Simulation summary

Formula, Symmetry, Method, Remark, Enthalpy of mixing ΔH_mix from the Pmn21 end members BiNbTe4 and BiNbSe4 [meV per atom]
BiNbTe3Se, Pmn21, SCAN, doubtful: it includes the strain energy of another functional's geometry, 13.98